First-principles data

PBEsol on r2SCAN geometries predicts that vacancy-mediated platinum diffusion in Al₃Ti (space group I4/mmm, No. 139) (substitutional on the Al site, paired with an Al vacancy, chemical potentials limited by the elemental phases or spontaneous vacancy formation, competing compounds neglected) (remark: the same calculation in r2SCAN missed its lab check; an upper bound; diffusion in real samples may be far faster) has an activation energy of diffusion with equilibrium vacancies (Ti-rich) of 3.11 eV and an activation energy of diffusion with equilibrium vacancies (Al-rich) of 3.65 eV.

RPBE on r2SCAN geometries predicts that vacancy-mediated iron diffusion in AlRu (space group Pm3̄m, No. 221) (substitutional on the Ru site, paired with a Ru vacancy, chemical potentials limited by the elemental phases or spontaneous vacancy formation, competing compounds neglected) (remark: the same calculation in r2SCAN missed its lab check; an upper bound; diffusion in real samples may be far faster) has an activation energy of diffusion with equilibrium vacancies (Ru-rich) of 3.72 eV and an activation energy of diffusion with equilibrium vacancies (Al-rich) of 2.45 eV.

optB86b-vdW on r2SCAN geometries predicts that Ti migration by the vacancy mechanism in RuTi (space group Pm-3m) (self-diffusion, rich limits set by the pure elements or spontaneous vacancies, ignoring other compounds) (remark: the same calculation in r2SCAN missed its lab check; diffusion in real samples may be far faster) has an activation energy of diffusion with equilibrium vacancies (Ru-rich) of 4.48 eV and an activation energy of diffusion with equilibrium vacancies (Ti-rich) of 6.01 eV.

PBEsol on r2SCAN geometries predicts that vacancy-mediated silver diffusion in MoSi₂ (space group I4/mmm, No. 139) (substitutional on the Mo site, paired with a Mo vacancy, chemical potentials limited by the elemental phases or spontaneous vacancy formation, competing compounds neglected) (remark: the same calculation in r2SCAN missed its lab check; may not be converged with the cell's size; an upper bound; diffusion in real samples may be far faster) has an activation energy of diffusion with equilibrium vacancies (Mo-rich) of 9.90 eV and an activation energy of diffusion with equilibrium vacancies (Si-rich) of 8.09 eV.

optB86b-vdW on r2SCAN geometries predicts that vacancy-mediated magnesium diffusion in NiSi (space group Pnma, No. 62) (Si-site species + V_Si pair, cell setting b < a < c, chemical-potential range cut off by elemental precipitation or spontaneous vacancies, stability against other compounds not imposed) (remark: the same calculation in r2SCAN missed its lab check; an upper bound; diffusion in real samples may be far faster) has an activation energy of diffusion with equilibrium vacancies (Ni-rich) of 2.20 eV and an activation energy of diffusion with equilibrium vacancies (Si-rich) of 3.18 eV.

r2SCAN predicts that vacancy-mediated silicon diffusion in Ru (space group P6₃/mmc, No. 194) (Ru-site substitutional–vacancy pair, vacancy also on the Ru site) (remark: this method missed its lab check on differences between solutes) has an activation energy of diffusion with equilibrium vacancies of 4.26 eV and an activation energy of diffusion at a fixed vacancy concentration of 1.44 eV.

PBEsol on r2SCAN geometries predicts that vacancy-mediated tungsten diffusion in NbN (space group P6̄m2, No. 187) (substitutional on the Nb site, paired with a Nb vacancy, chemical potentials limited by the elemental phases or spontaneous vacancy formation, competing compounds neglected) (remark: the same calculation in r2SCAN missed its lab check; diffusion in real samples may be far faster) has an activation energy of diffusion with equilibrium vacancies (Nb-rich) of 6.86 eV and an activation energy of diffusion with equilibrium vacancies (N-rich) of 4.20 eV.

PBEsol on r2SCAN geometries gives vacancy-mediated nickel diffusion in TaN (space group P6̄m2, No. 187) (substitutional on the N site, paired with a N vacancy, chemical potentials limited by the elemental phases or spontaneous vacancy formation, competing compounds neglected) (remark: the same calculation in r2SCAN missed its lab check; may not be converged with the cell's size; diffusion in real samples may be far faster) an activation energy of diffusion with equilibrium vacancies (Ta-rich) of 4.27 eV and an activation energy of diffusion with equilibrium vacancies (N-rich) of 6.94 eV.